(101)-oriented Ba5Mg4In4 surface (C2/m), 4.7 Å film
functional: DFT-HSE06
average DOS within approximately ±0.2 eV of the Fermi level: 0.733 states/eV per atom